Simulation summary

thermal ALD of TiSi2 on Si-terminated C49-TiSi2(021) (axes a < c < b) from Ti(N(CH3)2)3Cp, then Si2H6 (doses: 10 Pa for 2 s then 100 Pa for 10 s, with 5 s purges) was studied in a mean-field microkinetic model on optB88-vdW//rev-vdW-DF2 (worse than guessing on published processes) (remark: this model missed its lab check; the model has no sink for the precursor's carbon, so any that stays limits growth; no growth of TiSi2, with solid Si3N4 favoured; that may be false, as this functional puts deposition too far uphill), where its net Si growth per cycle (100 °C) equals 0.00 atoms/nm², its net Ti growth per cycle (100 °C) equals 0.00 atoms/nm², its net Si growth per cycle (300 °C) equals 0.00 atoms/nm² and its net Ti growth per cycle (300 °C) equals 0.00 atoms/nm².